Calculated properties

Cs2In2O3 in #198 / HSE06 hybrid DFT / calculated smallest valence-to-conduction band separation at the same k-point: 3.65 eV
Ti4SnV2O15 in C2/c / r2SCAN+U / calculated smallest valence-to-conduction band separation at the same k-point: 2.05 eV
Na2BaMo2O8 in #15 / HSE06 hybrid DFT / calculated smallest valence-to-conduction band separation at the same k-point: 5.72 eV / calculated band gap with SOC: 5.66 eV
MgCdZn2Sb4 in P21 / HSE06 hybrid DFT / calculated smallest valence-to-conduction band separation at the same k-point: 1.07 eV
GaAlF6 in #148 / r2SCAN meta-GGA / calculated smallest valence-to-conduction band separation at the same k-point: 7.41 eV
Ga4GeSiTe2 in #121 / HSE06 hybrid DFT / calculated smallest valence-to-conduction band separation at the same k-point: 1.51 eV
B4As3P in P-43m / HSE06 hybrid DFT / calculated smallest valence-to-conduction band separation at the same k-point: 1.96 eV / calculated band gap with SOC: 1.76 eV / calculated density: 4.75 g cm⁻³ / formation energy ΔE_cp relative to the most competing phases: 28 meV per atom
SrMn2OTe2 in #59 / HSE06 hybrid DFT / calculated smallest valence-to-conduction band separation at the same k-point: 2.97 eV